Calculations on rhombohedral cesium beryllium uranium chloride CsBe2UCl8 (R-3) with r²SCAN+U yield an energy separation between the spin-up and spin-down valence band maxima of 1.96 eV and an E_CBM(opposite spin) − E_CBM of 0.73 eV. Calculations on trigonal indium aluminum fluoride InAl2F9 (P321) with r2SCAN yield an In 5s electron count per atom (filled states) of 0.4, a centre of gravity of the occupied In 5s states with respect to the top of the valence band of -4.75 eV, an In 5p electron count per atom (filled states) of 0.5, a centre of gravity of the occupied In 5p states with respect to the top of the valence band of -2.90 eV, an Al 3p electron count per atom (filled states) of 0.5 and a centre of gravity of the occupied Al 3p states with respect to the top of the valence band of -3.20 eV.